Calculated properties

At the HSE06 ΔSCF on r²SCAN+rVV10 geometries level, a surface Zn atom (bonded to 3 O, and to Cl of the adsorbate; 0.8 Å below the adsorbate-free surface's top heavy atom) beside intact adsorbed Si2Cl6 on amorphous InGaZnO4 with 6.9 OH groups/nm² (coverage 0.86 × 10¹⁴ cm⁻²) (remark: its lab check passed, but had no case like this; one small patch, and a learned potential made the glass; the surface is metastable, as it has a lower form; at best metastable, as a reacted form is lower; a bond of the surface opens) shows an E_B(Zn 2p3/2) − E_B(substrate Zn 2p3/2) of 0.93 eV.
According to r²SCAN ΔSCF on r²SCAN+rVV10 geometries, a surface Zn atom (bonded to 3 O, and to Cl of the adsorbate; 1.3 Å below the adsorbate-free surface's top heavy atom) beside reacted SiCl4 (split into Cl3Si (on O) and Cl (on Zn)) on hydroxylated wz-ZnO(0001) (5.6 μ-OH nm⁻²) (coverage 0.92 × 10¹⁴ cm⁻²) (remark: its lab check passed, but had no case like this; the slab has an unscreened polarization field; the slab's own field lowers the top's lines by roughly 0.2 eV against the substrate's; other products may be lower) has an E_B(Zn 2p3/2) − E_B(substrate Zn 2p3/2) of 0.05 eV and an initial-state contribution to the Zn 2p3/2 core-level shift relative to the substrate peak of 0.01 eV.